## TiMnO4 in P2_1/c, (001) in-plane biaxial strain of -1%
HSE06 results
calculated direct band gap: 2.222 eV
maximum spin magnetic moment on a single atom: 2.883 μ_B

## Co4FePtNi12 in P-1
r²SCAN results
electronic DOS in a window of about ±0.4 eV centered on the Fermi energy: 0.932 states/eV per atom
spin polarization P close to the Fermi level: -70.03 %
maximum spin magnetic moment on a single atom: 3.091 μ_B

## ScTa2Ga4 in I4/mmm, under biaxial strain of +1.5% in the (001) plane, other dimensions fixed
PBEsol results
calculated band gap: 0.00 eV

## ZrNbSe4 in P2/m, -1.5% strain applied along the [001] axis
GFN1-xTB (tight binding) results
remark: doubtful: it relaxed to a cell whose proportions differ from the given one's by over 8%
electronic DOS in a window of about ±0.2 eV centered on the Fermi energy: 1.218 states/eV per atom
E_strain: 0.846 meV per atom
tension-positive uniaxial stress: -0.937 GPa

## CsRbPtH4 in I-4m2, +1% strain applied along the [100] axis
r2SCAN0 results
calculated band gap: 4.43 eV

## Ag2CoNiAl4 in P4mm
PET-OMat-S (machine-learned potential) results
E_f: -0.32 eV atom⁻¹

## Ba2SrS3 in P-3m1
PBEsol results
θ_D from the mean sound velocity: 274.6 K

## Sc4GaC2Sb in P-6m2
PBEsol results
electronic DOS in a window of about ±0.2 eV centered on the Fermi energy: 0.385 states/eV per atom
Hill-averaged shear modulus G_H: 64.61 GPa
polycrystalline Young's modulus (Hill): 159.6 GPa
stiffness matrix element C11: 199.3 GPa
stiffness matrix element C12: 65.58 GPa
stiffness matrix element C13: 46.31 GPa